Simulation summary

| Compound | Space group | Functional | Result |
|---|---|---|---|
| C3H5LiO2 | P2_1/c | r2SCAN+rVV10 | mean force-constant self-term for Li 85 N/m; mean force-constant self-term for H 223 N/m; mean force-constant self-term for C 836 N/m; mean force-constant self-term for O 421 N/m |
| Sr2FeAsO6 | Fm-3m | r2SCAN+U | mean force-constant self-term for Sr 117 N/m; mean force-constant self-term for Fe 229 N/m; mean force-constant self-term for As 492 N/m; mean force-constant self-term for O 186 N/m |
| Hf2TiNi2Rh2As4 | Pm | DFT (r2SCAN) | mean force-constant self-term for Hf 152 N/m; mean force-constant self-term for Ti 144 N/m; mean force-constant self-term for Ni 125 N/m; mean force-constant self-term for Rh 137 N/m; mean force-constant self-term for As 179 N/m |
| Zr9Co7In14 | Fm-3m | DFT (r2SCAN) | mean force-constant self-term for Zr 143 N/m; mean force-constant self-term for Co 119 N/m; mean force-constant self-term for In 96 N/m |
| Ca2ScAlS5 | Cmc21 | DFT (r2SCAN) | mean force-constant self-term for Ca 64 N/m; mean force-constant self-term for Sc 144 N/m; mean force-constant self-term for Al 212 N/m; mean force-constant self-term for S 121 N/m |
| Ag2PdF4 | I4/mmm | DFT (r2SCAN) | mean force-constant self-term for Ag 47 N/m; mean force-constant self-term for Pd 385 N/m; mean force-constant self-term for F 104 N/m |
| Y2Cr2O7 | I4_1/a | r2SCAN+U | mean force-constant self-term for Y 212 N/m; mean force-constant self-term for Cr 325 N/m; mean force-constant self-term for O 200 N/m |
| Cs2ReCl6 | Fm-3m | r2SCAN+rVV10 | mean force-constant self-term for Cs 31 N/m; mean force-constant self-term for Re 321 N/m; mean force-constant self-term for Cl 85 N/m |
| PbZrO3 | R-3 | r2SCAN+rVV10 | mean force-constant self-term for Pb 130 N/m; mean force-constant self-term for Zr 342 N/m; mean force-constant self-term for O 164 N/m |
| ZnMnP2O7 | P2_1/c | r2SCAN+U | mean force-constant self-term for Zn 154 N/m; mean force-constant self-term for Mn 140 N/m; mean force-constant self-term for P 1008 N/m; mean force-constant self-term for O 360 N/m |
| K5ThF9 | Cmc2_1 | DFT (r2SCAN) | mean force-constant self-term for K 48 N/m; mean force-constant self-term for Th 380 N/m; mean force-constant self-term for F 70 N/m |
| Cu7Ag | P4/mmm | DFT (r2SCAN) | mean force-constant self-term for Cu 107 N/m; mean force-constant self-term for Ag 150 N/m |
| BaMg2Si2 | I4/mmm | DFT (r2SCAN) | mean force-constant self-term for Ba 66 N/m; mean force-constant self-term for Mg 75 N/m; mean force-constant self-term for Si 94 N/m |
| ZnPd2PtO6 | Cmmm | DFT (r2SCAN) | mean force-constant self-term for Zn 79 N/m; mean force-constant self-term for Pd 533 N/m; mean force-constant self-term for Pt 498 N/m; mean force-constant self-term for O 258 N/m |
| BaPdWO6 | P312 | DFT (r2SCAN) | mean force-constant self-term for Ba 79 N/m; mean force-constant self-term for Pd 568 N/m; mean force-constant self-term for W 533 N/m; mean force-constant self-term for O 219 N/m |
| TaFeRuGa | F-43m | DFT (r2SCAN) | mean force-constant self-term for Ta 270 N/m; mean force-constant self-term for Fe 185 N/m; mean force-constant self-term for Ru 281 N/m; mean force-constant self-term for Ga 161 N/m |
| CsRbAuSb | P2_1/m | r2SCAN+rVV10 | mean force-constant self-term for Cs 22 N/m; mean force-constant self-term for Rb 26 N/m; mean force-constant self-term for Au 77 N/m; mean force-constant self-term for Sb 95 N/m |
| BaSrAg2As2 | P-3m1 | r2SCAN+rVV10 | mean force-constant self-term for Ba 65 N/m; mean force-constant self-term for Sr 64 N/m; mean force-constant self-term for Ag 69 N/m; mean force-constant self-term for As 92 N/m |
| SnVO4 | I41md | r2SCAN+U | mean force-constant self-term for Sn 427 N/m; mean force-constant self-term for V 306 N/m; mean force-constant self-term for O 228 N/m |
| MgNiCoF6 | P-31c | r2SCAN+U | mean force-constant self-term for Mg 203 N/m; mean force-constant self-term for Ni 204 N/m; mean force-constant self-term for Co 222 N/m; mean force-constant self-term for F 124 N/m |
| Cu4(NH3)(CN2)2 | P63mc | DFT (r2SCAN) | mean force-constant self-term for Cu 142 N/m; mean force-constant self-term for C 863 N/m; mean force-constant self-term for N 589 N/m; mean force-constant self-term for H 268 N/m |
| parawollastonite (CaSiO3) | - | DFT (r2SCAN) | mean force-constant self-term for Ca 142 N/m; mean force-constant self-term for Si 752 N/m; mean force-constant self-term for O 315 N/m |
| ordered Mg0.5Cd0.5Te | I-42d | r2SCAN+rVV10 | mean force-constant self-term for Mg 81 N/m; mean force-constant self-term for Cd 76 N/m; mean force-constant self-term for Te 100 N/m |
| Sr3Ca3As4P2 | P-62m | r2SCAN+rVV10 | mean force-constant self-term for Sr 90 N/m; mean force-constant self-term for Ca 73 N/m; mean force-constant self-term for As 103 N/m; mean force-constant self-term for P 102 N/m |
| ScGeSbO6 | P4_2nm | DFT (r2SCAN) | mean force-constant self-term for Sc 281 N/m; mean force-constant self-term for Ge 369 N/m; mean force-constant self-term for Sb 560 N/m; mean force-constant self-term for O 248 N/m |
| RbAl(NH2)4 | P4/n | r2SCAN+rVV10 | mean force-constant self-term for Rb 32 N/m; mean force-constant self-term for Al 412 N/m; mean force-constant self-term for N 609 N/m; mean force-constant self-term for H 261 N/m |
| ordered InTe0.5Se0.5 | P-6m2 | r2SCAN+rVV10 | mean force-constant self-term for In 116 N/m; mean force-constant self-term for Te 108 N/m; mean force-constant self-term for Se 97 N/m |
| CuVF6 | P-1 | DFT (r2SCAN) | mean force-constant self-term for Cu 216 N/m; mean force-constant self-term for V 513 N/m; mean force-constant self-term for F 141 N/m |
| KHgI3 | Pna2_1 | r2SCAN+rVV10 | mean force-constant self-term for K 22 N/m; mean force-constant self-term for Hg 73 N/m; mean force-constant self-term for I 49 N/m |
| Lu5Y3O12 | I2_12_12_1 | DFT (r2SCAN) | mean force-constant self-term for Lu 261 N/m; mean force-constant self-term for Y 250 N/m; mean force-constant self-term for O 175 N/m |
| BaSrAuSb | F-43m | r2SCAN+rVV10 | mean force-constant self-term for Ba 62 N/m; mean force-constant self-term for Sr 45 N/m; mean force-constant self-term for Au 16 N/m; mean force-constant self-term for Sb 67 N/m |
| La4MnOSe6 | P6_3mc | DFT (r2SCAN) | mean force-constant self-term for La 114 N/m; mean force-constant self-term for Mn 56 N/m; mean force-constant self-term for O 105 N/m; mean force-constant self-term for Se 83 N/m |